Al on Ga's site next to Li on Ga's site in beta-Ga2O3 in C2/m (charge +1, spin 3/2, on the Ga site with 4 O at a mean 1.84 Å and the Ga site with 6 O at a mean 2.00 Å, about C1 symmetry, nucleus: Al with 6 O at 1.87 to 2.02 Å, part of the defect, 1.94 Å from the atom with the most spin) was studied in r2SCAN on HSE06 geometries (remark: the ground state is unsure; the isotropic part lacks core polarization), where its ²⁷Al Fermi contact coupling A_iso equals -7.50 MHz and its ²⁷Al dipolar hyperfine coupling b (A∥ = a_iso + 2b) equals 0.35 MHz.
A Ga atom (bonded to 5 O at 1.83 to 2.18 Å) in amorphous In-Ga-Zn-O (In:Ga:Zn = 1:4:1) (quenched sample no. 5, free of defects) was studied in LAK on r2SCAN geometries (remark: such values missed their lab check; a learned potential made the glass), where its nuclear quadrupole coupling constant C_Q of ⁷¹Ga equals 20.5 MHz.
Within optB88-vdW//rev-vdW-DF2, the reaction AlCl2F* → AlCl2* + F* on Al/Ir-terminated IrAl(110) precovered with 11.7 F per nm² (supercell area of 1.02 nm²) (remark: the same calculation in rev-vdW-DF2 missed its lab check on clean surfaces' barriers; the layer has a lower arrangement that the search missed; the surface itself rearranges; the layer rearranges into a higher form than its reference, and a lower one may exist; may include a further rebuilding of the surface; any barrier to entering the layer is left out; only an estimate, as no saddle converged) is found to have a saddle-point energy with respect to the gaseous reactant of -0.17 eV.
P on Si's site next to a vacancy of Hf in HfSiO4 in I41/amd (charge 0, spin 1/2, about C1 symmetry, nucleus: O with 1 Si at 1.63 Å and 2 Hf at 2.10 to 2.33 Å, 2.76 Å from the atom with the most spin) was studied in r2SCAN on HSE06 geometries (remark: this charge is never the stable one; the sign means little, as η is near 1), where its eQV_zz/h at the ¹⁷O nucleus equals 2.67 MHz.
The band of the O-H stretch of OH bonded to Zr (the highest in wavenumber of 3 such; one mode per cell) at the reacting site before the step Zr-O-H* + HfCl4 → Zr-O-HfCl3* + HCl (earlier: ZrCl4 binds at O-H and loses Cl as HCl, then H2O replaces the grafted group's Cl with OH, releasing HCl (three times)) on α-cristobalite SiO2(101) slab bearing 4.9 single silanols (≡Si-OH) per square nanometer of surface (1.6 nm² surface cell) was studied in DFT (PBEsol) (remark: not checked against measurements), where its integrated IR absorption intensity per cell, polarised along the surface normal equals 140 km/mol.
Within DD-PBE0 on HSE06 geometries, a S substitutional on C in 4H-SiC (4H polytype, charge +1, spin 1/2, on the hexagonal site of C, about Cs symmetry, nucleus: Si with 3 C at 1.84 Å and 1 S at 2.31 Å, with the most spin) (remark: the isotropic part lacks core polarization) is found to have a ²⁹Si Fermi contact term of -47.1 MHz and a ²⁹Si anisotropic hyperfine parameter b (with A∥ = a + 2b) of -28.7 MHz.
Within DD-PBE0 on r2SCAN geometries, an interstitial Co atom in phosphosilicate glass with P/Si ratio 1/8 (mean of per-cell minimum-energy sites) (remark: not checked against measurements; the glass is a bond-switching model; charge or spin leaves the guest in some cells; an electronic state is unsure) is found to have a (+3/+2) CTL above the VBM of 0.37 eV.
Within optB88-vdW//rev-vdW-DF2, CoH(PF3)4 adsorbed on Si-terminated CoSi2(111) precovered with 16.1 Si per nm² (1.49 nm² cell) (remark: the same calculation in rev-vdW-DF2 missed its lab check on clean surfaces) is found to have a ΔE_ads (negative for stable adsorption) of -0.71 eV and a coverage-induced change in adsorption energy from the clean surface (positive if weaker) of 0.03 eV.
Within RPBE//r2SCAN+rVV10, the etch reaction ZnF2(s) + 2 iPrOH(g) → Zn(OiPr)2(g) + 2 HF(g) of ZnF2 bulk phase in P42/mnm (remark: only r2SCAN+rVV10 has a lab check's verdict) is found to have an overall reaction energy, normalised to the number of atoms removed of 2.11 eV.
Within r2SCAN ΔSCF on r2SCAN+rVV10 geometries, a Zn atom (in C2H5Zn; bonded to C, and to 3 S of the surface) of the adsorbed product of the step S-H* + ZnEt2 → S-ZnEt* + C2H6 on zinc-blende ZnS(110) at 1 ML H2S (one per top Zn), a third of it split into SH and H (at a coverage of 0.82/nm²) (remark: its lab check passed, but had no case like this; the surface is metastable, as it has a lower form; its calibration, in a metal, may not carry over; the product may have lower forms) is found to have a Zn 2p3/2 core ionization energy (relative to the vacuum level of the surface with no adsorbate, calibrated using one experimental peak) of 1025.91 eV.
Within HSE06 hybrid DFT, a Fe substitutional on Ta in B-Ta2O5 (chemical potentials referenced to the elemental phases) (remark: a hybrid suits this metal reservoir poorly; not checked against measurements) is found to have a defect formation energy at mid-gap of 6.13 eV, a favored charge state for the Fermi level at the gap center of -2 e, a formation energy in the +1 charge state with the Fermi level at the valence band maximum of 7.97 eV, a formation energy in the -1 charge state with the Fermi level at the valence band maximum of 9.74 eV, a formation energy in the -2 charge state with the Fermi level at the valence band maximum of 10.88 eV and a formation energy in the -3 charge state with the Fermi level at the valence band maximum of 14.66 eV.
Within PBEsol ΔSCF on r2SCAN+rVV10 geometries, a Cl atom (in Cl5W; bonded to W; Cl-W 2.34 Å) of reacted WCl6 (split into Cl5W (on Hf and O) and Cl (on Hf)) on amorphous HfO2 with 6.7 OH per nm² (coverage 0.84 per nm²) (remark: its lab check passed, but had no case like this; one small patch, and a learned potential made the glass; other products may be lower; less sure, as electrons probably drifted into a level that the hole pulls down) is found to have a Cl 2p3/2 core ionization energy (relative to the vacuum level of the surface with no adsorbate, calibrated using one experimental peak) of 203.31 eV.
Within HSE06 hybrid DFT, O vacancy with added H near the amorphous La2O3/amorphous SiO2 interface (1.8 Å from interface 1 on the amorphous La2O3 side) (remark: one site in one model; the glass itself may hold the carrier; a lower electronic state wasn't relaxed; this method missed its lab check) is found to have a 0/-1 CTL referenced to the VBM of amorphous La2O3 of 4.34 eV.
Within rev-vdW-DF2 on r2SCAN+rVV10 geometries, the reaction Ge-S + H2 → Ge-H + H-S of one molecule with one Ge-S bond in amorphous GeS2 (at one 2.26 Å bond picked as typical, with the attacked Ge bonded to 4 S, and the leaving S to 2 Ge at an angle of 82° to the bond) (remark: barely checked against measurements; a learned potential made the glass; probably about 0.2 eV too low, to judge by coupled cluster on molecules) is found to have an E(TS) − E(free molecule) − E(empty glass) of 1.93 eV and an energy barrier relative to the most stable pre-reaction complex at the bond of 1.70 eV.
A Si atom (bonded to 3 H and N, and to 2 Cu of the surface) of intact adsorbed SiH3(NEt2) on adsorbate-free Cu (111) facet (at a coverage of 1.14/nm²) was studied in r2SCAN on r2SCAN+rVV10 geometries, where its ground-state Bader charge of Si equals 2.28 e, its QTAIM charge of Si in the presence of the core hole, including the hole's charge equals 1.24 e and its Bader electron gain ΔN of the adsorbate in response to core ionization (overestimates the transferred charge) equals 1.02.
Within RPBE//rev-vdW-DF2, bond scission in CHCHCHCHC* to give CHCHC* and C2H2* on ZrSi2(021) with Si termination (axis convention c < a < b) is found to have an activation barrier relative to the adsorbed reactant of 1.00 eV.